Computed values

Within RPBE on r2SCAN geometries, Cd solute in CoSi2 (#225) (rich limits from the elemental reference phases or the onset of spontaneous vacancy formation, neglecting secondary compound phases) (remark: the same calculation in r2SCAN missed its lab check; this route is in doubt) is found to have an equilibrium activation energy of diffusion by Si vacancies, from its most stable site (Co-rich) of 2.15 eV and an equilibrium activation energy of diffusion by Si vacancies, from its most stable site (Si-rich) of 2.77 eV.

Within ωB97M-V/SMD//B3LYP-D4, the third intermediate in the aqueous cleavage of the Si-N bond of SiF2-NH in the ring SiF2NH(SiH2NH)3 (a cluster model of silicon nitride) by water (helped by H3PO4) (3 further explicit waters, etchant at 1 mol/L, associative path; at this point: adduct) is found to have a Si-N Wiberg bond order (bond to the leaving group) of 0.44, an intrinsic atomic orbital charge on the central Si of 1.85 e and an intrinsic atomic orbital charge on the leaving N of -0.93 e.

Within PBEsol on r2SCAN+rVV10 geometries, perovskite CaTiO3 with 4 Ca replaced by La and 4 Ti by Sc in a supercell of 8 formula units (single SQS, zero stress, space group P1, pseudocubic axes with a ≤ b ≤ c) (remark: not checked against measurements) is found to have a mean Born effective charge of O along a of -2.81 e, a mean Born effective charge of O along b of -2.84 e and a mean Born effective charge of O along c of -2.87 e.

Within HSE06 on r2SCAN geometries, a metal with a share of the trapped electrons at an O vacancy holding one H (charge -1; with two electrons trapped on metals) in In-Ga-Zn oxide (amorphous, 5:1:6 metal atomic ratio) (remark: such values missed their lab check, which had only other elements; a learned potential made the glass; most sites may ionize in a larger cell; some sites aren't minima in HSE06; some sites include a lasting rearrangement of the glass; most sites are probably less stable than at charge +1) is found to have a size of the quadrupole coupling C_Q of ¹¹⁵In (mean over the 11 sites where it's bonded to 4 O) of 251 MHz.